derived from DFT (r2SCAN) predicts that orthorhombic In₂O₃ (indium oxide) [Ima2] has a band gap of the r2SCAN starting point for G0W0 of 0.96 eV.
derived from DFT (r2SCAN) predicts that monoclinic Ca₄MgO₅ [C2/m] has a band gap of the r2SCAN starting point for G0W0 of 4.47 eV.
derived from DFT (r2SCAN) gives orthorhombic Cd₄Se₃S [Pmn2₁] a band gap of the r2SCAN starting point for G0W0 of 1.22 eV.
derived from DFT (r2SCAN) predicts that orthorhombic CuZn₂AlSe₄ [Pmn2₁] has a band gap of the r2SCAN starting point for G0W0 of 1.58 eV.
derived from DFT (r2SCAN) predicts that cubic Zn₂As₂O₇ (zinc pyroarsenate) [Fd3̄m] has a band gap of the r2SCAN starting point for G0W0 of 1.44 eV.
derived from DFT (r2SCAN) predicts that chalcopyrite CuBS₂ has a band gap of the r2SCAN starting point for G0W0 of 1.95 eV.
derived from DFT (r2SCAN) gives Ba8Sb4O17 [Cm] a band gap of the r2SCAN starting point for G0W0 of 2.43 eV.
DFT (r2SCAN) gives orthorhombic LaFeO3 [Pnma] (start: r²SCAN) a band gap of the r2SCAN starting point for G0W0 of 1.74 eV.
derived from DFT (r2SCAN) predicts that rhombohedral Ga₂S₃ (gallium(III) sulfide) [R3̄c] has a band gap of the r2SCAN starting point for G0W0 of 1.10 eV.
derived from DFT (r2SCAN) gives Ba2NbO3N [Cmcm] a band gap of the r2SCAN starting point for G0W0 of 0.98 eV.
derived from DFT (r2SCAN) predicts that monoclinic Cd₂Si₂As₃P [C2] has a band gap of the r2SCAN starting point for G0W0 of 1.38 eV.
derived from DFT (r2SCAN) gives delafossite YCuO2 [R-3m] a band gap of the r2SCAN starting point for G0W0 of 2.92 eV.
derived from DFT (r2SCAN) predicts that orthorhombic AgGa₃As₂Se₂ [Fmm2] has a band gap of the r2SCAN starting point for G0W0 of 0.34 eV.
derived from DFT (r2SCAN) gives monoclinic Cd₂Si₂Sb₃P [C2] a band gap of the r2SCAN starting point for G0W0 of 0.78 eV.
derived from DFT (r2SCAN) gives orthorhombic perovskite scandium aluminate a band gap of the r2SCAN starting point for G0W0 of 5.19 eV.
derived from DFT (r2SCAN) gives Rb2S3 [Cmc21] a band gap of the r2SCAN starting point for G0W0 of 1.61 eV.